MnMoO4 in P2/c, neutral Mn-on-Mo antisite, 24-atom cell
functional: r2SCAN+rVV10
remark: not the ground state
M_tot per cell: 21 μ_B
maximum local spin moment: 3.487 μ_B

scheelite-type lutetium vanadate, H_i^{×} center, 24-atom cell
functional: DFT-PBE
M_tot per cell: 0.999 μ_B
maximum local spin moment: 0.864 μ_B

GaInSSe in P-6m2, P_S center, 1 in 8
functional: PBEsol+D3(BJ)
remark: doubtful: the moment doesn't fit the electron count, so bands are partly filled on this k-mesh
M_tot per cell: 0.512 μ_B
maximum local spin moment: 0.048 μ_B

Mo3Te8W in P-6m2, Va_Te^{×} center (site 4 of 4), 36-atom cell
functional: rVV10
M_tot per cell: 2 μ_B
maximum local spin moment: 0.539 μ_B

GaIn5P5Sb in P3m1, Se_P center (site 3 of 5), 20% Se
functional: PBE+D3
remark: doubtful
M_tot per cell: 0.000 μ_B
maximum local spin moment: 0.000 μ_B

SnSi2 in P3m1, neutral Si vacancy (next to 1 Si and 3 Sn), 24-atom cell
functional: DFT-PBE
remark: doubtful
M_tot per cell: 0.235 μ_B
maximum local spin moment: 0.052 μ_B

MoO6W in P21/m, N_O center (site 6 of 6), 4.17% N
functional: optB88-vdW
M_tot per cell: 1 μ_B
maximum local spin moment: 0.744 μ_B

CdMg4O6Zn in Pm, Va_Mg^{×} center (site 2 of 4), 24-atom cell
functional: r2SCAN+D4
M_tot per cell: 2 μ_B
maximum local spin moment: 0.359 μ_B

Ga4SSe2Te in P3m1, Hg_Ga center (site 2 of 4), 1 in 16
functional: DFT (LDA)
remark: doubtful
M_tot per cell: 0.463 μ_B
maximum local spin moment: 0.040 μ_B

Cd3S4Zn in P3m1, Va_Cd^{×} center (site 1 of 3), 32-atom cell
functional: DFT-PBE
remark: doubtful: the moment doesn't fit the electron count, so bands are partly filled on this k-mesh
M_tot per cell: 1.497 μ_B
maximum local spin moment: 0.431 μ_B

MgF2 in Pa-3, Cu substituting for Mg, 12.5% Cu
functional: DFT-PBEsol
M_tot per cell: 0.999 μ_B
maximum local spin moment: 0.752 μ_B

GeSi3O8 in Cmmm, neutral Si vacancy (site 2 of 2), 24-atom cell
functional: DFT-PBEsol
remark: doubtful: the moment doesn't fit the electron count, so bands are partly filled on this k-mesh
M_tot per cell: 3.656 μ_B
maximum local spin moment: 0.324 μ_B